| formula | space group | theory | remark | highest zone-center phonon frequency [cm-1] |
|---|---|---|---|---|
| Cd6TeS5 | P31m | PET-OMat-S+D3(BJ) (machine-learned potential) | without LO-TO splitting | 290 |